Computed values

elementary step CH3CCHC* + * → CH2CCHC* + H* on Ru(10-15)
functional: r2SCAN+rVV10//rev-vdW-DF2
remark: the same calculation in rev-vdW-DF2 missed its lab check
activation barrier from the adsorbed reactant: 0.40 eV